[DFT-r2SCAN] monolayer SiTe (SnS type), in a form with no polar shift, on its own relaxed lattice (remark: not checked against measurements; the gap closes away from the polar form, so it's sensitive to the k-mesh; the gap closes, so it's sensitive to the k-mesh): energy relative to the polar form = 114.84 meV per 4-atom cell
[r2SCAN+rVV10] monolayer SnGeSeTe in the SnS structure (Ge, Se above, Sn, Te below), second-lowest form kept from a search in a 2×2 cell, on the polar form's lattice, space group Cm (remark: not checked against measurements; the gap closes away from the polar form, so it's sensitive to the k-mesh; only roughly relaxed, and may have returned to the polar or another known form): energy relative to the polar form = 50.00 meV per 4-atom cell